First-principles data

DFT (PBE) gives wurtzite boron monophosphide a single-crystal elastic constant C33 of 450.8 GPa and a single-crystal elastic constant C44 of 136.0 GPa. MACE-MPA-0 (machine-learned potential) gives ordered AgTa0.5Nb0.5O3 (space group R-3) a Hill shear modulus of 69.80 GPa, an isotropic Young's modulus in the Voigt–Reuss–Hill (VRH) scheme of 183.4 GPa, a single-crystal elastic constant C11 of 267.0 GPa, a single-crystal elastic constant C12 of 100.1 GPa, a single-crystal elastic constant C13 of 123.4 GPa and a single-crystal elastic constant C33 of 250.1 GPa. PET-MAD-S 1.6+D3(BJ) (machine-learned potential) gives CsAu3AsCl (space group P3m1) (remark: doubtful: it relaxed to a cell whose proportions differ from the given one's by over 8%) a bulk modulus B of 21 GPa. r2SCAN meta-GGA predicts that Mg3 Ni1 O4 (space group Pm-3m) (remark: doubtful) has a hole effective mass (harmonic mean over directions) of 1.184 m₀.